{"formula": "rhombohedral Sc4In3N7", "sg": "R3m", "case": "ε = -4.5% along [0001], all other strain components zero", "xc": "HSE06", "calculated energy gap [eV]": 1.93}
{"formula": "trigonal Sr3OTe2", "sg": "P-3m1", "xc": "HSE06", "volume per atom [Å^3/atom]": 29.7}
{"formula": "hexagonal Sc3AlN", "sg": "P63/mmc", "xc": "r2SCAN", "density of states within about 0.2 eV of the Fermi energy [states/eV per atom]": 0.807}
{"formula": "tetragonal BeCu2GeTe4", "sg": "I-42m", "xc": "LDA", "remark": "doubtful: it includes the strain energy of another functional's geometry", "E_f [eV per atom]": -0.10}
{"formula": "L12 CrPt3", "sg": "Pm-3m", "case": "-0.75% (001) biaxial strain", "xc": "PBEsol", "calculated energy gap [eV]": 0.00}
{"formula": "orthorhombic TiSi3C4", "sg": "Pmm2", "case": "+1% (001) biaxial strain", "xc": "HSE06", "calculated lowest direct band-gap energy E_dir [eV]": 2.347}
{"formula": "tetragonal AlCoB", "sg": "P4/nmm", "xc": "HSE06", "density of states within about 0.2 eV of the Fermi energy [states/eV per atom]": 0.268}
{"formula": "tetragonal AgMn2InTe4", "sg": "I-42m", "xc": "LDA", "calculated energy gap [eV]": 0.91}
{"formula": "L12 PtAu3", "sg": "Pm-3m", "xc": "EAM (force field)", "volume per atom [Å^3/atom]": 16.4}
{"formula": "monoclinic Sr4GeTeI2", "sg": "P2/m", "case": "+3% uniaxial deformation along [100]", "xc": "r2SCAN-L", "volume per atom [Å^3/atom]": 39.0}
{"formula": "rhombohedral BaTiO3", "sg": "R3m", "case": "ε = +1.5% along [11-20], all other strain components zero", "xc": "rigid-ion Morse (force field)", "remark": "doubtful", "strain energy [meV atom⁻¹]": 2.653, "uniaxial stress (tension positive) [GPa]": 4.377}
{"formula": "tetragonal RhSn2", "sg": "I4/mcm", "case": "+1% (110) biaxial strain", "xc": "MACE-MPA-0 (machine-learned potential)", "lowest zone-center optical phonon frequency (negative if imaginary) [cm⁻¹]": 81.71}
{"formula": "Nb2Ru", "sg": "P-3m1", "case": "at 2 GPa", "xc": "HSE06", "calculated energy gap [eV]": 0.00}
{"formula": "cubic AgBC4N4", "sg": "P-43m", "case": "+2.25% uniaxial deformation along [111]", "xc": "r2SCAN", "volume per atom [Å^3/atom]": 19.0}
{"formula": "In4Se3", "sg": "R-3m", "xc": "PET-MAD-S 1.6 (machine-learned potential)", "lowest zone-center optical phonon frequency (negative if imaginary) [cm⁻¹]": -37.78}
{"formula": "rhombohedral InAl6N7", "sg": "R3m", "case": "+0.5% uniaxial deformation along [0001]", "xc": "SevenNet-0+D3(BJ) (machine-learned potential)", "volume per atom [Å^3/atom]": 11.2}